PBEsol on HSE06 geometries gives Au on Al's site in wurtzite AlN in P63mc (charge 0, spin 1, about C1 symmetry, nucleus: Al with 4 N at 1.87 to 1.90 Å, 3.14 Å from the atom with the most spin) a ²⁷Al nuclear quadrupole coupling constant (NQCC) of 3.05 MHz and an atomic spin population (Voronoi partitioning) of 0.004 electrons.